HISS gives distrontium cuprate (Immm) a density of states N(E) averaged over approximately E_F ± 0.4 eV of 0.084 states/eV per atom.
r²SCAN predicts that the Ge(Si) defect in Cr2Y2CSi2 (C2/m) (1 out of 8) has a density of states N(E) averaged over approximately E_F ± 0.4 eV of 0.456 states/eV per atom.
GGA-PBEsol predicts that Al9Pd5Ag (R3) has a formation energy of -0.68 eV atom⁻¹.
DD-RSH-CAM gives cadmium indate (I41/amd) a calculated widest band gap in the vicinity of the Fermi level of 3.383 eV and a calculated HOMO-LUMO gap of 3.383 eV.